Computed values

TiN(111) with a mixed O/OH termination (O:OH = 2:1) filling all sites of the next N layer, Si atom (in C7H18NSi, which has no bond to the surface; bonded to N and 3 C) of reacted trimethyl(pyrrolidino)silane (turned into C7H18NSi (with H from the slab, with no bond to the surface)), surface concentration Γ = 1.08 nm⁻² / r²SCAN+rVV10 (remark: an idealized termination; other products may be lower) / internuclear distance of the silicon-nitrogen bond 1.83 Å / min. Si-C bond distance 1.85 Å / maximum Si–C bond length 1.87 Å / perpendicular height above the outermost heavy atom of the adsorbate-free substrate 3.3 Å
beta-trisilicon tetranitride (P6_3/m), complex of a substitutional Mg impurity at the Si site and a Si-on-N antisite, Cs geometry, charge q = 0 / HSE06 at r²SCAN's lattice / length of the shortest Si–N bond at the defect center 1.867 Å